Q: What does r2SCAN give for a (201)-oriented AlCdCuTe3 surface (C222)?
A: The surface energy is 0.4 J/m2.

Q: What does HSE06, intrinsic part, bands filled at 300 K give for CdSb2 (P-3m1)?
A: The spin Hall conductivity in HSE06 is 480 ħ/e S/cm and the spin Hall conductivity in HSE06 with the spin along its own flow is 201 ħ/e S/cm.

Task: estimate the r2SCAN result for Ba2SnS4 (P21/c).
Answer: shear modulus 12 GPa and Young's modulus 33 GPa

Q: What does linear response in r2SCAN give for In3S4 (C2/m)?
A: The electron-phonon coupling λ is 0.64.

Q: What does HSE06+D3 give for GaSiTe3 (P-31m)?
A: The net moment is 0.0 μB/atom.

Task: estimate the the bands' velocities (r2SCAN, with PBEsol's spin-orbit correction) result for CuAc2 (C2/m).
Answer: plasma energy in r2SCAN, with any correction for spin-orbit coupling 2.73 eV

Q: What does r2SCAN give for Zn3MgTe4 (I-42m)?
A: The mean electron mass is 0.15 m_e.

Q: What does r2SCAN give for Al2RhMn (I4/mmm)?
A: The shear modulus is 70 GPa and the Young's modulus is 181 GPa.

Task: estimate the r2SCAN result for Zn2SiO4 (R-3).
Answer: density 4.26 g/cm³, energy above competing phases -33 meV/atom and cohesive energy 4.97 eV/atom
In experiments on it, the density is 3.9 g/cm³ (willemite).

Task: estimate the HSE06, with r2SCAN's spin-orbit correction result for GaInCuAgTe4 (I-4).
Answer: calculated band gap in the photodiode 0.88 eV

Task: estimate the isotropic Eliashberg theory in r2SCAN result for Ti3AlN4 (Pm-3m).
Answer: superconducting temperature by isotropic Eliashberg theory 9.7 K

Task: estimate the r2SCAN+rVV10 result for ZnMgTe2 (P-4m2).
Answer: calculated Kane energy of the transition across the least direct gap 6.52 eV

Task: estimate the AMSET without the carriers' screening of phonons (r2SCAN's bands fitted to HSE06's, with spin-orbit coupling) result for ZrPbO4 (P2/c) (temperature: 900, bands: hse06, carriers: electrons, doping: 19).
Answer: mobility of electrons at 900 K by AMSET 5 cm²/(V s), mobility of electrons at 900 K by AMSET along the second-best axis 7 cm²/(V s), share of polar phonons in the pure crystal's scattering of electrons at 900 K 96 %, rate at which polar phonons scatter electrons in the pure crystal at 900 K 458.2 per ps, mobility with 10¹⁹ electrons per cm³ at 900 K by AMSET 5 cm²/(V s) and conductivity with 10¹⁹ electrons per cm³ at 900 K by AMSET 8 S/cm

Task: estimate the a model fitted to full electron-phonon transport (PBEsol, on bands fitted to HSE06's) result for hexagonal ZnS.
Answer: best power factor with electrons, as a mean over directions, by a model fitted to full matrix elements 4.4 μW/(cm K²)

Q: What does MPB, on r2SCAN with the gap of HSE06 give for Al2Mg3N4 (C2/c)?
A: The least pitch of two waveguides at 532 nm is 855 nm.

Task: estimate the HSE06 result for AlGaN2 (Pna21) (temperature: 300).
Answer: lattice thermal conductivity along c at 300 K by the Boltzmann equation in HSE06 113.82 W/(m K)

Task: estimate the r2SCAN result for InLiK2As2 (Cmce).
Answer: bulk modulus 27 GPa

Task: estimate the r2SCAN result for GaSr4ON3 (Pbca).
Answer: calculated band gap 1.7 eV

Q: What does Boltzmann equation in r2SCAN+U, with Cr's mass set to 192 give for Sr3ScCrO6 (R-3c) (temperature: 300, mass of: Cr, mass: 192.0) (remark: without scattering by spins)?
A: The lattice thermal conductivity along b at 300 K by the Boltzmann equation in r2SCAN+U, with one element's mass changed is 5.38 W/(m K) and the lattice thermal conductivity along c at 300 K by the Boltzmann equation in r2SCAN+U, with one element's mass changed is 9.63 W/(m K).

Q: What does r2SCAN give for Rb3BS3 (P21/c)?
A: The bulk modulus is 17 GPa.

Task: estimate the Boltzmann equation in r2SCAN+U, with Mg's mass set to 65.4 result for Sn3Mg2O8 (P63mc) (temperature: 300, mass of: Mg, mass: 65.4).
Answer: share of the lattice thermal conductivity that is tunnelling between modes at 300 K by the Boltzmann equation in r2SCAN+U, with one element's mass changed 4.23 %, share of the heat-carrying phonons' scattering that is by four-phonon collisions at 300 K by the Boltzmann equation in r2SCAN+U, with one element's mass changed 2.9 %, free path beyond which half of the heat is carried at 300 K by the Boltzmann equation in r2SCAN+U, with one element's mass changed 73.9 nm, lattice thermal conductivity along a at 300 K by the Boltzmann equation in r2SCAN+U, with one element's mass changed 10.21 W/(m K), lattice thermal conductivity along b at 300 K by the Boltzmann equation in r2SCAN+U, with one element's mass changed 10.21 W/(m K) and lattice thermal conductivity along c at 300 K by the Boltzmann equation in r2SCAN+U, with one element's mass changed 5.81 W/(m K)

Task: estimate the r2SCAN+rVV10 with independent particles and HSE06's gap result for calcite-type InBO3 (R-3c).
Answer: Abbe number 56.8, spread of the onset of absorption between polarisations 0.70 eV, electronic permittivity by independent particles 3.22, limiting solar efficiency of a film 500 nm thick 0.0 % and absorption coefficient at 589 nm 0.00 per μm

Q: What does strained cells' stresses (r2SCAN) give for Zn2TeSe (I-42d)?
A: The longitudinal modulus, as AMSET was given it is 94 GPa.

Q: What does a model fitted to full electron-phonon transport (PBEsol, on bands fitted to HSE06's) give for CdNdAsO (P4/nmm)?
A: The peak power factor with electrons is 4.2 μW/(cm K²).